First-principles data

Formula  Space group  Case  Method  Result
In₃Rh₂Ti₃  P-62m  -  optPBE-vdW  density of states within about 0.4 eV of the Fermi level 0.694 states/eV per atom
LiC₂HO₂  P-1  (010) surface plane, 9.4-Å-thick slab  PBEsol  calculated band gap 2.99 eV